Computed values

Calculations on intermetallic Pd2InSn (P4/mmm) (at the lattice parameters of Pd2InAl) with HSE06 hybrid DFT (remark: doubtful) yield a mean Fermi speed of 10.61 10⁵ m/s.
With rSCAN, we obtain for intermetallic Nb2MoZn (P4/mmm) ([110] axis strained uniaxially by -1.5%) (remark: doubtful) a mean Fermi speed of 4.260 10⁵ m/s.
With HSEsol, we obtain for SrScAg2 (P4/mmm) a mean Fermi speed of 4.914 10⁵ m/s.
Calculations on LuCoC2 (Amm2) (+1.5% shear strain between [001] and [010]) with DFT-LDA (remark: doubtful) yield a mean Fermi speed of 2.514 10⁵ m/s.